{"compound": "FeCo5Al4", "space_group": "P4/mmm, No. 123", "system": "under an applied pressure of 10 GPa", "method": "PBEsol+DMFT", "max. long-lived d moment (PM state) [Bohr magnetons]": 2.447, "instantaneous d-shell moment (maximum over sites) [Bohr magnetons]": 2.694}